Computed values

Q: What does DFT (r2SCAN) give for Hf4ZrCN4 (Imm2)?
A: The longest C–X distance (X = first-shell neighbor) is 2.295 Å.

Q: What does DFT (r2SCAN) give for Ti5C2N3 (C2/m) (+1% biaxial strain in the (001) plane)?
A: The longest C–X distance (X = first-shell neighbor) is 2.157 Å and the strain perpendicular to the (001) plane is -0.472 %.

Q: What does DFT-PBEsol give for Mn5C2 (C2/c) (+3% biaxial strain in the (001) plane)?
A: The longest C–X distance (X = first-shell neighbor) is 2.233 Å and the strain perpendicular to the (001) plane is -2.110 %.

Task: estimate the DFT-PBEsol result for CrW2CN2 (Amm2) (+1% uniaxial strain along [100]).
Answer: longest C–X distance (X = first-shell neighbor) 2.167 Å and average lateral strain -0.194 %